Within DFT-r2SCAN, trigonal La2Lu2O9Y2 (space group P3m1, no. 156) (+2.4% uniaxial deformation along [0001], cell otherwise fixed) is found to have a calculated band gap of 4.03 eV.
Pb2TiSnO6 (space group P4mm) (+2% uniaxial strain along [110]) was studied in rVV10, where its calculated min. direct gap equals 2.275 eV.
orthorhombic AlCuNb2 (space group Pmmm, no. 47) was studied in PET-MAD-S 1.6 (machine-learned potential) (remark: without LO-TO splitting), where its highest optical phonon frequency at Γ equals 346 1/cm.
tetragonal HfNbO4 (space group I4_1md, no. 109) was studied in DFT-r2SCAN, where its average DOS within approximately ±0.4 eV of the Fermi level equals 0.510 states/eV per atom.
monoclinic Ge2Si2TaW (space group C2/m, no. 12) (+3% biaxial strain parallel to (010)) was studied in DFT-PBEsol, where its cell parameter a equals 9.032 Å, its b-axis lattice constant equals 3.204 Å, its unit-cell parameter c equals 6.757 Å, its ρ equals 10.37 g/cc, its average nearest-neighbor distance equals 2.698 Å and its minimum distance from Si to its nearest neighbors equals 2.694 Å.
Within DFT (LDA), MgBe2P2 (space group P-3m1) (-1.6% uniaxial strain along [11-20]) is found to have an E_strain of 2.196 meV per atom and a uniaxial stress σ (positive in tension) of -3.195 GPa.
PbSiGe2 (space group P3m1) (-1.5% uniaxial strain along [11-20]) was studied in SevenNet-l3i5 (machine-learned potential), where its volume equals 27.7 Å3/atom.
rhombohedral Cd4KP3 (space group R-3m, no. 166) (+1.5% biaxial strain parallel to (0001)) was studied in HSEsol, where its calculated min. direct gap equals 0.346 eV.
HfZrSnSe6 (space group P3m1) was studied in PBE+D3(BJ), where its calculated min. direct gap equals 0.890 eV.
Within DFT-PBE, an atomically thin sheet of NbSeTe (-2% equibiaxial in-plane strain) is found to have a work function of 4.75 eV.
tetragonal InN8Sc5Y2 (space group P4/mmm, no. 123) was studied in DFT-PBEsol, where its bulk modulus K equals 194 GPa.
Within PET-MAD-S 1.6 (machine-learned potential), tetragonal ordered W0.5Mo0.5O3 (space group P4mm, no. 99) (+0.75% biaxial strain parallel to (001)) is found to have a lowest optical-branch frequency at the BZ center (negative for an imaginary mode) of -214.5 1/cm.
Within DFT-r2SCAN, cubic Co6TaW (space group Fm-3m, no. 225) (remark: doubtful: the average over energy may be far from the value at the Fermi level itself, and can even change the other way) is found to have an average DOS within approximately ±0.2 eV of the Fermi level of 0.855 states/eV per atom.
Within DFT-PBE, B-type scandium oxide (space group C2/m, no. 12) is found to have a calculated band gap of 3.59 eV. Experiment gives Sc2O3 (Ia-3) a band gap of 6.0 eV (approximate).
A sheet of Sn3SeS5 was studied in DFT-PBEsol, where its calculated min. direct gap equals 1.653 eV.
tetragonal titanium dioxide (TiO2) (space group P4_2/nmc, no. 137) (in the unit cell of HfO2) was studied in MS2, where its calculated band gap equals 2.17 eV. In the lab, unstrained TiO2 (phase not stated) shows a band gap of 3.1 eV (approximate).